{"formula": "Ti2TaNbCo8", "sg": "R3m", "xc": "r2SCAN", "average volume per atom [Å³ per atom]": 12}
{"formula": "Zn2GeSiN4", "sg": "P21", "case": "+4.5% shear strain between [001] and [010]", "xc": "r2SCAN", "harmonic mean of the directional hole effective masses [m0]": 0.754, "strain energy per atom [meV per atom]": 7.295, "shear component of the stress tensor [GPa]": 4.785}